First-principles data

B3LYP-D4/C-PCM predicts that the second intermediate in the aqueous cleavage of the Si-N bond of Si(NHSiH3)2(OH)-NHSiH3 (a cluster model of silicon nitride) by HF with H3PO4 (3 further explicit waters, etchant at 1 mol/L, its parts already together, associative path; at this point: adduct) has a Si–N_LG distance (LG: leaving group) of 2.026 Å.
B3LYP-D4/C-PCM gives the fourth transition state in the aqueous cleavage of the Si-N bond of Si(NH2)3-N(SiH3)2 (a cluster model of silicon nitride) by HF (3 further explicit waters, etchant at 1 mol/L, associative path; at this point: 2 H transfers) a Si–N_LG distance (LG: leaving group) of 2.072 Å and a magnitude of the imaginary wavenumber of 1000 cm^-1.
B3LYP-D4/C-PCM gives the second intermediate in the aqueous cleavage of the Si-N bond of Si(NH2)3-NHSiH3 (a cluster model of silicon nitride) by acetic acid (3 further explicit waters, etchant at 1 mol/L, associative path; at this point: adduct) a Si–N_LG distance (LG: leaving group) of 1.762 Å, a silicon–oxygen distance in the new bond of 1.659 Å and an angle subtended at the central atom by the added group and the leaving group of 114 degrees.
B3LYP-D4/C-PCM gives the second transition state in the aqueous cleavage of the Si-N bond of Si(NHSiH3)3-NH2 (a cluster model of silicon nitride) by NH2OH (by its O) (3 further explicit waters, etchant at 1 mol/L, associative path; at this point: Si-N breaks) a Si–N_LG distance (LG: leaving group) of 2.545 Å and a magnitude of the imaginary wavenumber of 127 cm^-1.
B3LYP-D4/C-PCM gives the first transition state in the aqueous cleavage of the Si-N bond of Si(NH2)2(OH)-NH2 (a cluster model of silicon nitride) by water (3 further explicit waters, in pure water, associative path; at this point: Si-O forms and 2 H transfers) a Si–N_LG distance (LG: leaving group) of 1.969 Å, a magnitude of the imaginary wavenumber of 956 cm^-1, a Si-O distance (forming bond) of 1.983 Å and an angle of the bond being formed to the leaving-group bond of 179 degrees.
B3LYP-D4/C-PCM gives the first transition state in the aqueous cleavage of the Si-N bond of Si(NH2)2F-NHSiH3 (a cluster model of silicon nitride) by acid hydrolysis with H3O⁺ (2 further explicit waters, etchant at 1 mol/L, associative path; at this point: Si-O forms) a Si–N_LG distance (LG: leaving group) of 1.687 Å, a magnitude of the imaginary wavenumber of 75 cm^-1, a Si-O distance (forming bond) of 2.909 Å and an angle of the bond being formed to the leaving-group bond of 76 degrees.
B3LYP-D4/C-PCM predicts that the third transition state in the aqueous cleavage of the Si-N bond of Si(NH2)3-N(CH3)2 (a cluster model of SiCN) by water (helped by H3PO4) (3 further explicit waters, etchant at 1 mol/L, associative path; at this point: Si-O forms and H transfer) has a Si–N_LG distance (LG: leaving group) of 1.984 Å, a magnitude of the imaginary wavenumber of 144 cm^-1, a Si-O distance (forming bond) of 2.406 Å and an angle of the bond being formed to the leaving-group bond of 96 degrees.
ωB97X-D3(BJ) predicts that gaseous Si(NHSiMe3)⁺ (singlet, cation of: (trimethylsilylamido)silicon) has a Si–N distance (center to ligand) of 1.637 Å.